DFT results

According to transition-state theory on rev-vdW-DF2//r2SCAN+rVV10 (no better than guessing on published processes), the initial uptake of tricarbonyl(trimethylenemethane)ruthenium after the inhibitor acetylacetone (enol) (100 Pa; a layer with a one-molecule gap in each cell wherever it stays) on clean Ru(0001) vs. methylated amorphous SiO2 as a proxy for SiOCH, with Si-CH3 and OH densities of 2.8 and 1.4 nm⁻² (partial pressure of the precursor: 10 Pa) (remark: this method missed its lab check on sticking probabilities; first steps on ideal surfaces, not a film's selectivity; one patch of a glass that a learned potential made; the limits are for a further step that takes 1 s or no time; the slab may have a lower form; this approach missed its lab check on selectivity; uptake on Ru(0001) is rough; uptake on SiOCH may be too low) has a lower limit of log10 of the uptake rate on Ru(0001) over that on SiOCH (250 °C) of 8.0, a lower limit of log10 of the uptake rate on Ru(0001) over that on SiOCH (350 °C) of 6.7, a upper limit of log10 of the uptake rate on Ru(0001) over that on SiOCH (250 °C) of 10.4 and a upper limit of log10 of the uptake rate on Ru(0001) over that on SiOCH (350 °C) of 10.8.